Relaxed structures from a DFT study of Te on P's site at the In core of the 30° Shockley partial in InP (F-43m)

They can include metastable forms and reference structures, such as a clean host or a free molecule. Learned potentials proposed many of the starting structures, and made any amorphous part.

The defect in the dipole's cell (In288P287Te, charge +1), relaxed in r2SCAN:
576
Lattice="22.3452 -20.4671 0.9988 21.172 20.4671 -0.9253 0 0 16.707" pbc="T T T"
P 13.009 9.78 -0.405
In 27.546 7.223 -0.256
P 27.512 9.778 -0.256
In 15.441 10.616 -0.273
In 29.908 10.643 -0.34
P 17.895 6.386 -0.228
P 25.141 6.375 -0.197
In 20.314 7.225 -0.193
P 20.287 9.781 -0.205
In 22.7 10.628 -0.201
P 15.482 13.183 -0.245
P 22.702 13.185 -0.159
In 17.909 14.043 -0.166
In 25.108 14.036 -0.196
In 25.212 3.821 -0.138
P 17.98 16.601 -0.068
P 25.135 16.591 -0.111
In 20.406 17.471 -0.05
In 15.858 0.439 0.032
In 22.932 0.416 0.019
P 13.522 -0.482 0.139
In 27.97 -2.963 0.232
Te 32.997 -3.726 0.309
In 13.547 -3.037 0.294
P 30.485 -7.269 0.391
In 11.176 -6.569 0.486
In 32.946 -6.603 0.499
P 11.226 -4.053 0.496
P 8.737 -7.283 0.622
In 6.351 -3.007 0.741
In 35.733 -2.839 0.903
P 6.398 -0.443 0.875
In 4.065 0.468 0.997
P 42.974 -0.439 1.105
In 40.584 0.432 1.173
P 4.41 3.003 1.248
P 35.661 -0.335 1.287
In 6.861 3.828 1.307
P 6.921 6.385 1.422
In 35.931 3.893 1.52
P 9.978 -0.64 1.632
P 35.969 6.441 1.559
In 9.36 7.191 1.619
P 11.893 2.919 1.718
P 33.527 3.119 1.687
In 31.145 7.289 1.701
P 31.13 9.833 1.731
In 11.805 10.623 1.684
In 14.303 3.82 1.842
P 14.246 6.378 1.764
P 28.76 6.392 1.826
P 16.658 9.782 1.827
In 26.311 10.628 1.839
In 28.819 3.835 1.886
P 21.523 6.377 1.903
In 16.671 7.223 1.852
In 23.934 7.224 1.892
P 23.904 9.78 1.884
In 19.079 10.629 1.883
P 19.099 13.188 1.926
P 26.306 13.183 1.878
In 21.515 14.044 1.94
P 31.255 -0.419 1.987
P 19.181 2.975 1.951
P 26.423 2.973 1.954
In 21.592 3.822 1.966
P 21.576 16.602 2.036
In 23.987 17.469 2.004
P 24.166 -0.441 2.105
In 12.246 0.407 2.143
In 19.342 0.426 2.13
In 26.56 0.423 2.073
P 16.943 -0.429 2.183
P 19.534 -17.477 2.3
In 21.942 -16.617 2.252
P 22.007 -14.059 2.337
In 24.421 -13.212 2.343
In 21.99 -6.393 2.339
P 21.919 -3.839 2.26
In 17.098 -2.982 2.298
In 24.327 -2.991 2.267
In 17.201 -13.19 2.399
P 24.441 -10.653 2.373
P 17.2 -10.637 2.427
In 19.608 -9.794 2.376
In 26.86 -9.813 2.42
P 26.85 -7.251 2.385
P 19.58 -7.238 2.358
In 14.75 -6.405 2.448
P 14.706 -3.849 2.408
P 29.192 -3.848 2.361
In 33.516 0.662 2.361
In 29.269 -6.41 2.477
In 9.964 -3.104 2.478
P 31.726 -10.697 2.564
In 12.374 -9.819 2.568
P 12.356 -7.269 2.61
P 34.184 -7.262 2.643
In 31.541 -2.871 2.588
In 7.534 -6.436 2.718
In 36.625 -6.425 2.832
P 7.561 -3.885 2.779
In 7.829 0.427 2.805
P 36.727 -3.864 2.995
In 39.17 -3.004 3.052
P 2.982 -0.439 3.105
P 39.389 -0.453 3.247
In 0.596 0.438 3.166
In 37.011 0.408 3.37
P 8.137 2.927 3.379
P 37.108 2.981 3.578
In 10.594 3.718 3.747
P 10.586 6.303 3.73
In 34.775 7.272 3.665
In 32.384 3.992 3.801
P 32.345 6.517 3.793
In 13.005 7.194 3.84
P 13.017 9.767 3.788
In 29.925 10.658 3.831
In 27.553 7.241 3.915
P 27.523 9.795 3.918
In 15.44 10.626 3.909
P 15.465 13.191 3.942
P 15.525 2.968 3.968
P 30.032 2.991 3.965
In 17.951 3.815 4.025
In 25.211 3.827 4.035
P 17.888 6.373 3.952
P 25.149 6.382 3.977
In 20.307 7.221 3.986
P 20.288 9.779 3.972
In 22.702 10.633 3.976
P 22.718 13.192 4.017
In 17.894 14.035 4.019
In 25.128 14.052 3.981
In 30.105 0.425 4.117
P 22.811 2.971 4.06
P 17.977 16.592 4.142
P 25.196 16.614 4.064
In 20.392 17.466 4.14
P 20.576 -0.438 4.204
P 27.727 -0.447 4.194
In 15.658 0.423 4.234
In 22.966 0.421 4.185
P 23.135 -17.472 4.339
In 25.555 -16.612 4.343
In 20.712 -2.989 4.343
In 18.331 -16.617 4.4
P 25.629 -14.055 4.436
In 20.8 -13.206 4.431
P 23.202 -7.244 4.435
In 18.375 -6.395 4.449
P 18.313 -3.842 4.378
P 25.542 -3.849 4.377
In 27.948 -2.99 4.43
P 13.22 -0.437 4.368
P 18.392 -14.058 4.475
In 28.053 -13.213 4.502
P 20.811 -10.647 4.463
P 28.089 -10.649 4.518
In 16.001 -9.798 4.527
In 23.224 -9.801 4.458
P 15.973 -7.248 4.519
In 25.619 -6.405 4.463
In 13.474 -2.988 4.475
P 13.601 -10.653 4.623
In 30.517 -9.81 4.633
P 30.529 -7.231 4.574
P 33.001 -3.734 4.573
In 11.114 -6.36 4.672
In 32.941 -6.326 4.675
P 11.057 -3.769 4.689
P 8.732 -7.256 4.797
In 6.439 -2.999 4.909
In 35.474 -2.944 5.049
P 6.743 -0.44 4.999
In 4.3 0.428 5.139
In 33.598 0.658 5.155
P 42.896 -0.442 5.297
In 40.511 0.434 5.381
P 4.449 2.983 5.414
P 35.852 -0.452 5.489
In 6.886 3.815 5.464
P 6.934 6.378 5.585
In 35.955 3.904 5.684
P 35.978 6.45 5.743
In 9.366 7.2 5.787
In 11.796 10.667 5.843
P 11.842 2.884 5.925
P 33.566 3.11 5.861
P 14.234 6.352 5.95
In 31.138 7.301 5.899
P 31.127 9.842 5.912
In 14.275 3.788 6.033
In 28.804 3.846 6.032
P 28.753 6.401 5.999
In 16.66 7.211 6.028
P 16.654 9.773 6.004
In 26.31 10.623 6.015
P 19.188 2.975 6.124
P 26.412 2.975 6.127
In 21.598 3.822 6.14
P 21.526 6.376 6.077
In 23.936 7.222 6.065
P 23.903 9.777 6.059
In 19.077 10.622 6.06
P 19.101 13.181 6.101
P 26.3 13.176 6.06
In 21.516 14.042 6.112
P 31.464 -0.38 6.176
P 21.589 16.6 6.206
In 23.996 17.479 6.164
P 16.965 -0.439 6.278
P 24.14 -0.444 6.297
In 19.357 0.425 6.264
In 26.526 0.422 6.267
In 21.93 -16.613 6.433
P 21.913 -3.84 6.447
P 19.52 -17.476 6.479
P 22.002 -14.055 6.514
In 24.416 -13.199 6.521
P 24.445 -10.642 6.548
P 19.577 -7.237 6.543
In 21.987 -6.395 6.52
P 14.706 -3.859 6.534
P 29.253 -3.815 6.523
In 17.096 -2.99 6.452
In 24.32 -2.992 6.451
In 17.208 -13.186 6.577
P 17.202 -10.634 6.613
In 19.609 -9.792 6.558
In 26.866 -9.8 6.598
P 26.862 -7.237 6.561
In 14.756 -6.413 6.605
In 29.281 -6.378 6.64
In 31.672 -2.902 6.588
In 12.103 0.399 6.564
P 31.73 -10.689 6.737
In 12.374 -9.824 6.703
P 12.358 -7.276 6.699
P 34.165 -7.222 6.78
In 7.528 -6.451 6.906
In 9.929 -3.103 6.918
In 36.6 -6.403 7.024
P 7.531 -3.905 6.999
P 36.656 -3.845 7.143
In 39.099 -2.989 7.219
P 3.014 -0.426 7.193
In 7.685 0.446 7.232
In 0.62 0.439 7.284
P 39.321 -0.439 7.466
In 36.934 0.461 7.616
P 8.093 2.966 7.581
P 9.934 -0.63 7.743
P 37.104 3.014 7.765
In 34.76 7.286 7.842
In 10.563 3.741 7.942
P 10.578 6.321 7.907
P 13.009 9.788 7.949
In 32.361 3.911 7.95
P 32.351 6.462 7.96
In 12.998 7.212 8.011
In 29.907 10.644 8.012
P 15.557 2.97 8.141
P 29.994 3.01 8.123
P 17.897 6.386 8.127
In 27.543 7.229 8.095
P 20.289 9.779 8.149
P 27.511 9.782 8.097
In 15.438 10.629 8.082
P 15.469 13.193 8.111
In 30.165 0.465 8.201
P 22.806 2.969 8.24
In 17.968 3.834 8.196
In 25.209 3.823 8.213
P 25.14 6.377 8.156
In 20.316 7.224 8.162
In 22.702 10.627 8.153
P 22.704 13.183 8.195
In 17.896 14.042 8.188
In 25.11 14.035 8.158
P 25.14 16.59 8.243
P 27.776 -0.431 8.335
P 17.971 16.599 8.287
In 20.397 17.472 8.304
P 20.527 -0.433 8.389
In 15.859 0.437 8.386
In 22.928 0.417 8.37
P 23.143 -17.473 8.505
In 25.565 -16.614 8.502
P 25.566 -3.838 8.546
In 20.687 -2.984 8.518
P 13.522 -0.482 8.493
In 18.336 -16.614 8.585
P 25.634 -14.057 8.6
In 20.801 -13.204 8.611
P 20.818 -10.646 8.641
In 23.229 -9.799 8.636
P 23.21 -7.241 8.611
In 18.358 -6.391 8.628
In 25.625 -6.395 8.635
P 18.285 -3.835 8.557
In 13.548 -3.037 8.647
In 27.981 -2.975 8.576
P 18.394 -14.056 8.655
In 28.061 -13.224 8.668
P 28.091 -10.658 8.691
In 15.983 -9.794 8.705
P 15.952 -7.238 8.7
P 30.528 -7.23 8.743
P 32.987 -3.745 8.707
P 13.573 -10.626 8.801
In 30.515 -9.806 8.804
In 11.177 -6.568 8.839
In 32.947 -6.327 8.838
P 11.227 -4.053 8.849
P 8.737 -7.282 8.975
In 6.355 -3.006 9.095
In 35.426 -2.922 9.214
P 6.399 -0.443 9.228
In 4.068 0.47 9.351
P 42.969 -0.438 9.458
In 40.577 0.428 9.528
P 35.626 -0.392 9.636
P 4.412 3.005 9.601
In 6.863 3.832 9.66
P 6.924 6.389 9.775
In 35.928 3.893 9.872
P 35.969 6.442 9.912
P 9.979 -0.64 9.986
P 33.521 3.134 10.037
In 9.361 7.2 9.97
In 11.796 10.667 10.016
P 11.894 2.919 10.071
P 14.249 6.376 10.112
In 31.144 7.292 10.054
P 31.129 9.836 10.084
In 14.304 3.819 10.195
In 28.813 3.844 10.228
P 28.757 6.399 10.176
In 16.672 7.226 10.204
In 23.935 7.224 10.246
P 16.658 9.785 10.178
P 23.905 9.779 10.239
In 19.08 10.629 10.235
In 26.312 10.628 10.195
P 26.307 13.183 10.232
P 31.259 -0.442 10.318
P 19.181 2.975 10.305
P 26.42 2.975 10.303
In 21.593 3.822 10.32
P 21.524 6.376 10.257
P 19.098 13.188 10.276
In 21.513 14.043 10.292
In 26.558 0.423 10.41
P 21.579 16.6 10.383
In 23.988 17.469 10.355
P 16.943 -0.429 10.537
P 24.163 -0.44 10.454
In 12.247 0.407 10.496
In 19.341 0.426 10.484
In 21.941 -16.617 10.606
P 21.911 -3.84 10.609
In 24.315 -2.99 10.606
P 19.534 -17.481 10.655
P 22.007 -14.06 10.69
In 24.422 -13.211 10.695
P 24.443 -10.652 10.725
In 19.607 -9.794 10.729
P 19.578 -7.239 10.711
P 26.851 -7.25 10.735
In 21.988 -6.394 10.69
P 29.221 -3.837 10.696
In 17.097 -2.982 10.652
In 31.638 -2.943 10.694
In 33.508 0.667 10.661
In 17.2 -13.19 10.752
P 17.2 -10.637 10.78
In 26.863 -9.81 10.769
In 14.75 -6.405 10.802
In 29.267 -6.395 10.802
P 14.706 -3.848 10.762
In 9.966 -3.104 10.832
P 31.729 -10.689 10.913
In 12.373 -9.816 10.921
P 12.355 -7.267 10.964
P 34.166 -7.221 10.954
In 7.535 -6.436 11.072
P 7.563 -3.885 11.133
In 36.601 -6.399 11.186
In 7.83 0.428 11.158
P 36.66 -3.838 11.289
In 39.113 -3.003 11.377
P 2.982 -0.439 11.457
In 0.596 0.438 11.517
P 39.373 -0.456 11.596
In 36.986 0.382 11.705
P 8.138 2.928 11.732
P 37.099 2.963 11.925
In 34.773 7.276 12.016
In 10.594 3.719 12.099
P 10.586 6.304 12.08
P 32.344 6.523 12.146
P 13.018 9.77 12.112
In 32.38 3.998 12.152
In 13.006 7.196 12.182
In 29.926 10.658 12.186
P 15.526 2.968 12.321
P 30.025 3 12.303
P 17.889 6.373 12.304
P 25.15 6.381 12.331
In 20.308 7.221 12.34
In 27.554 7.24 12.27
P 20.288 9.78 12.325
P 27.524 9.795 12.274
In 15.438 10.632 12.256
In 22.703 10.632 12.33
P 15.461 13.199 12.286
In 25.128 14.052 12.334
In 30.093 0.436 12.418
P 22.812 2.971 12.414
In 17.952 3.816 12.378
In 25.212 3.827 12.386
P 22.718 13.192 12.369
In 17.891 14.037 12.366
P 25.196 16.613 12.417
P 27.719 -0.443 12.534
In 22.966 0.421 12.535
P 17.97 16.595 12.456
In 20.388 17.467 12.478
P 20.576 -0.438 12.558
In 15.659 0.423 12.588
P 23.136 -17.472 12.692
In 18.32 -16.624 12.75
In 25.556 -16.612 12.696
P 25.523 -3.853 12.715
P 18.313 -3.842 12.733
In 20.712 -2.989 12.697
In 27.921 -2.988 12.725
P 13.22 -0.437 12.722
P 18.388 -14.063 12.827
P 25.629 -14.055 12.788
In 20.796 -13.209 12.783
P 20.809 -10.65 12.816
In 23.221 -9.804 12.809
P 23.2 -7.247 12.787
In 18.375 -6.395 12.802
In 25.616 -6.409 12.809
P 33 -3.731 12.834
In 13.475 -2.988 12.829
In 28.054 -13.214 12.854
P 28.089 -10.65 12.869
In 16.001 -9.797 12.88
P 15.973 -7.247 12.873
P 30.528 -7.232 12.909
P 13.601 -10.651 12.976
In 30.517 -9.811 12.98
In 11.114 -6.36 13.026
In 32.938 -6.321 13.001
P 11.058 -3.769 13.044
P 8.733 -7.257 13.152
In 6.439 -3 13.262
In 35.464 -2.941 13.382
P 6.743 -0.44 13.351
In 4.3 0.427 13.491
In 33.602 0.674 13.454
P 42.892 -0.442 13.646
In 40.507 0.434 13.724
P 35.84 -0.453 13.845
P 4.448 2.981 13.767
In 6.886 3.812 13.817
P 6.933 6.375 13.937
In 35.952 3.908 14.025
P 35.977 6.452 14.093
In 9.365 7.194 14.138
P 33.564 3.113 14.21
In 11.808 10.633 14.176
P 11.841 2.884 14.278
P 14.232 6.355 14.297
In 31.139 7.299 14.255
P 31.127 9.841 14.267
In 14.274 3.789 14.385
In 28.808 3.839 14.383
P 21.526 6.376 14.432
P 28.755 6.396 14.354
In 16.659 7.211 14.379
In 23.937 7.222 14.419
P 16.653 9.774 14.351
P 23.903 9.777 14.414
In 19.076 10.624 14.411
In 26.31 10.622 14.37
P 19.1 13.184 14.448
P 26.3 13.176 14.414
P 31.44 -0.302 14.501
P 19.188 2.975 14.478
P 26.414 2.975 14.48
In 21.599 3.821 14.494
In 21.516 14.044 14.462
In 23.992 17.479 14.514
In 31.481 -2.813 14.621
P 16.966 -0.438 14.633
P 24.139 -0.445 14.649
In 19.358 0.425 14.619
In 26.523 0.423 14.61
P 21.583 16.602 14.55
P 19.517 -17.476 14.828
In 21.928 -16.614 14.783
P 21.915 -3.841 14.801
P 29.169 -3.834 14.848
In 17.097 -2.99 14.807
In 24.322 -2.993 14.801
P 22 -14.057 14.867
In 17.208 -13.185 14.928
In 24.413 -13.203 14.873
P 24.44 -10.645 14.901
In 19.609 -9.792 14.91
In 26.861 -9.807 14.946
P 19.578 -7.237 14.896
P 26.855 -7.243 14.913
In 21.988 -6.395 14.873
P 14.707 -3.858 14.888
In 12.103 0.399 14.917
P 17.202 -10.633 14.965
In 14.756 -6.413 14.959
In 29.278 -6.402 14.967
P 31.73 -10.695 15.087
In 12.374 -9.824 15.057
P 12.358 -7.276 15.053
P 34.184 -7.252 15.1
In 7.528 -6.452 15.261
In 9.928 -3.103 15.272
In 36.616 -6.411 15.382
P 7.529 -3.905 15.354
P 36.696 -3.845 15.467
In 39.141 -2.99 15.548
P 3.012 -0.427 15.545
In 0.618 0.437 15.634
In 7.684 0.445 15.585
P 39.329 -0.438 15.817
In 36.952 0.487 15.944
P 8.092 2.964 15.935
P 9.934 -0.63 16.097
P 37.107 3.032 16.11
In 34.76 7.284 16.195
In 10.562 3.738 16.296
In 32.367 3.902 16.307
P 10.576 6.318 16.26
P 32.353 6.455 16.315
In 12.999 7.204 16.364
P 15.555 2.973 16.494
P 29.996 3.006 16.482
In 17.967 3.834 16.549
In 30.144 0.461 16.564
P 22.808 2.968 16.595
P 20.53 -0.433 16.744
P 27.762 -0.428 16.691
P 23.14 -17.475 16.857
In 18.342 -16.607 16.935
In 25.562 -16.619 16.854
P 18.289 -3.834 16.912
P 25.564 -3.841 16.903
In 20.693 -2.985 16.875
P 18.396 -14.051 17.007
P 25.627 -14.063 16.954
In 20.803 -13.202 16.964
In 28.054 -13.24 17.021
P 28.073 -10.674 17.044
P 20.818 -10.645 16.994
In 23.229 -9.799 16.99
P 23.212 -7.241 16.965
In 18.36 -6.391 16.982
In 25.626 -6.397 16.991
In 15.983 -9.794 17.059
P 15.953 -7.238 17.054
P 13.573 -10.628 17.154
In 30.497 -9.849 17.158
